With GGA-PBEsol, we obtain for F at the (21-31) twin boundary in hcp Ru (one solute atom per 0.93 nm²) (remark: the same calculation in r2SCAN missed its lab check) a solute binding energy at the most stable site relative to a substitutional site in bulk Ru, negative if bound of -2.24 eV.
With r²SCAN, we obtain for interfacial Mo at coincident Ru(0001)/TaN(0001) (WC type, N-terminated) (solute coverage 1 atom per 1.01 nm², 16:13 coincidence cell, 13.9° rotation, TaN strained 2.2% and 2.2%) (remark: not checked against measurements; an idealized interface, with no sites tried inside the TaN) a solute binding energy at the most stable site relative to a substitutional site in bulk Ru, negative if bound of -0.88 eV.
Calculations on Ta-doped Ru(0001)/bilayer graphene coincidence interface (1 solute per 0.82 nm², 13:16 surface-cell coincidence, twist 13.9°, graphene strain -1% and -1%) with rev-vdW-DF2 (remark: not checked against measurements; an idealized interface, with no sites tried inside the graphene) yield a solute binding energy at the most stable site relative to a substitutional site in bulk Ru, negative if bound of -0.54 eV.
With r²SCAN, we obtain for V at the coincidence interface of Ru(0001) with β-Si3N4(0001) (solute occupying an Ru site 3.1 Å from the interface plane, one per 1.58 nm², surface cells matched 25:3, rotated by 30°, Si3N4 strained 2.6% and 2.6%) (remark: not checked against measurements; an idealized interface, with no sites tried inside the Si3N4) a segregation energy ΔE_seg from a bulk Ru substitutional site (negative if bound) of -0.54 eV.